DFT results

Within r2SCAN, F migration in bulk fcc Cu (remark: this method missed its lab check) is found to have an E_m of the substitutional F–Cu vacancy pair of 1.04 eV and an activation energy for interstitial F migration of 0.21 eV.